Computed values

compound, space group, functional, remark, energy of mixing from Tl2LiAgBr2Cl2 and Tl2LiAgI2Cl2 in the Pmm2 structure [meV/atom]
Tl2LiAgIBrCl2, Pmm2, DFT (r2SCAN), doubtful: the cell and its end members may not have kept one structure, -4.716